Calculated properties

Formula; Space group; Functional; Result
Ca3P14Si8; P21/c, monoclinic; r2SCAN; "hole mass (along b) 0.32 m_e; hole mass (along c) 0.36 m_e; hole mass (normal to the bc plane) 9.3 m_e"
Rb8O3Cl2; C2/m; r2SCAN+rVV10; "electron density of states mass 0.45 m_e; effective density of conduction states at 300 K 7.5e+18 per cm³; distance to the next conduction band 1.53 eV; hole mass 12 m_e; hole density of states mass 12 m_e; effective density of valence states at 300 K 1.1e+21 per cm³"
Mo2TeSe2S; P3m1; r2SCAN+rVV10; "reflectance (450 nm) 46 %; reflectance (550 nm) 43 %; reflectance (633 nm) 41 %; reflectance (650 nm) 42 %"
Rb3VBr6; P21/c; r2SCAN+U+rVV10; "other spins edge below the valence band top 0.38 eV; other spins edge above the conduction band bottom 1.23 eV"